## Nb2WMo6 [C2/m]
HSE06 hybrid DFT results
calculated E_gap: 0.00 eV

## Pb3Sn2Se2Te3 [C2/m]
rSCAN results
remark: doubtful
CBM effective mass: 0.14 m_0

## YZnGa3 (100) surface [I4mm], 8.3-Å-thick slab
HSE06 hybrid DFT results
remark: doubtful: it includes the strain energy of another functional's geometry
surface formation energy: 0.77 J m⁻²

## benitoite-type BaSi4O9, Sb-for-Si substitution (6-fold site), 1 in every 8 substituted
HSE06 hybrid DFT results
remark: doubtful: it includes the strain energy of another functional's geometry
energy of substitution: 5.82 eV

## Cu2SiTe4 [I-42m]
DFT (PBEsol) results
elastic stiffness constant C33: 54.49 GPa
elastic stiffness constant C44: 12.89 GPa
ν_VRH: 0.381

## LaCoIn5 [P4/mmm], Pd-for-Co substitution, 1 in every 4 substituted
optB86b-vdW results
remark: doubtful: it includes the strain energy of another functional's geometry
energy of substitution: -1.23 eV

## In3GaAs4 (11-20) surface [P3m1], 10.5-Å-thick slab
rev-vdW-DF2 results
remark: doubtful: it includes the strain energy of another functional's geometry
surface formation energy: 0.50 J m⁻²

## YNi2Zn4 (001) surface [P4_2/mnm], 6.0-Å-thick slab
r2SCAN meta-GGA results
density of states N(E) averaged over approximately E_F ± 0.2 eV: 0.468 states/eV per atom

## CoPt3Ni3, thin (010)-oriented layer, thickness: approx. 7 Å, indexing: ordered cell, substitution: Au for outermost Pt
HSEsol results
net magnetic moment μ: 0.84 Bohr magnetons per atom

## HgZn5SeTe5 [Cm], neutral Zn vacancy (site 1 of 5), 36-atom cell
HSE06 hybrid DFT results
calculated widest band gap in the vicinity of the Fermi level: 1.483 eV
calculated energy gap between occupied and unoccupied states: 0.000 eV

## Pd6BiAs [C2/m]
BLYP results
density of states N(E) averaged over approximately E_F ± 0.4 eV: 0.609 states/eV per atom

## FrAsTeO6 [P312], F-for-O substitution, 1 in every 18 substituted
r2SCAN meta-GGA results
remark: doubtful: the cell isn't fully relaxed
total magnetization of the cell: 1 μ_B
highest spin magnetic moment among all atomic sites: 0.187 μ_B

## Ti6Cr2C3N5 [P1], neutral vacant C site (site 1 of 3), calculated in a cell of 32 atoms
DFT (PBEsol) results
density of states N(E) averaged over approximately E_F ± 0.4 eV: 0.410 states/eV per atom
spin polarisation near the Fermi level: 0.76 %
total magnetization of the cell: 6.695 μ_B
highest spin magnetic moment among all atomic sites: 1.796 μ_B

## Cu2HgGeSSe3 [Cm], Pt-for-Cu substitution, 1 in every 8 substituted
r2SCAN meta-GGA results
energy of substitution: 1.45 eV

## K4Cu2SbBi [Amm2], Zn-for-Cu substitution, 1 in every 8 substituted
r2SCAN+rVV10+SOC results
remark: doubtful: it includes the strain energy of another functional's geometry
energy of substitution: 0.19 eV

## PdTeO3 [C2/m]
r2SCAN+rVV10 results
G_Hill: 40.32 GPa
modulus of elasticity (Hill average): 98.30 GPa
maximum zone-centre vibrational frequency of the computational cell: 748.7 cm⁻¹
ν_VRH: 0.219

## LaAuGaAl2, (100) film, about 9 Å thick ({100} on the underlying tetragonal axes)
DFT (PBEsol) results
lattice parameter a: 4.364 Å
b-axis lattice constant: 10.75 Å
average nearest-neighbor distance: 2.691 Å
thickness between the outermost atoms: 6.829 Å

## Ba8CuGa2 [C2/m]
BEEF-vdW results
density of states N(E) averaged over approximately E_F ± 0.4 eV: 1.087 states/eV per atom

## Cd2ZnSeTe2 [Cmc2_1]
HSE06 hybrid DFT results
lattice parameter a: 13.39 Å
b-axis lattice constant: 7.660 Å
unit cell dimension c: 7.216 Å
density: 5.604 g/cc
average nearest-neighbor distance: 2.608 Å
shortest interatomic distance d_min: 2.484 Å

## MgY3Cu8 [Cm]
r2SCAN meta-GGA results
lattice parameter a: 8.912 Å
b-axis lattice constant: 5.145 Å
unit cell dimension c: 8.948 Å

## Heusler ScCu2Ga, W-for-Sc substitution, 1 in every 8 substituted
r2SCAN+D3(BJ) results
density of states N(E) averaged over approximately E_F ± 0.4 eV: 0.288 states/eV per atom

## TaPd2Zn [P4/mmm]
PET-OMat-S (machine-learned potential) results
remark: without LO-TO splitting
highest-frequency Γ mode without LO–TO splitting: 201 cm⁻¹

## BaI4 [P-1], (100) surface, 17.2 Å film
r2SCAN+D3(BJ)-ATM results
EA: 4.46 eV

## HfNb2P (010) surface [Cmcm], 14.7-Å-thick slab
DFT (PBEsol) results
work function Φ: 3.84 eV